DFT results

trigonal Bi2Br2STe [P3m1, no. 156], on the lattice of Bi2STeCl2 / DD-RSH-CAM / computed smallest direct gap 1.774 eV
orthorhombic Mo2NbSi6 [C222, no. 21] / r2SCAN / lattice constant a 4.683 Å / lattice constant b 8.054 Å / lattice constant c 6.536 Å / density 6.107 g/cm³ / mean distance to the nearest neighbour 2.544 Å